First-principles data

Within scattering in proportion to the density of states in r²SCAN with spin-orbit coupling, Sr3AsCl3 (Pm-3m) (temperature: 300, doping: 20) is found to have a Seebeck coefficient with 10²⁰ electrons per cm³ at 300 K, with scattering in proportion to the density of states of -107 μV/K and a Seebeck coefficient with 10²⁰ holes per cm³ at 300 K, with scattering in proportion to the density of states of 58 μV/K.

Within scattering in proportion to the density of states in r²SCAN with spin-orbit coupling, cubic SrCaSn (F-43m) (temperature: 300, doping: 20) is found to have a Seebeck coefficient with 10²⁰ electrons per cm³ at 300 K, with scattering in proportion to the density of states of -87 μV/K and a Seebeck coefficient with 10²⁰ holes per cm³ at 300 K, with scattering in proportion to the density of states of 174 μV/K.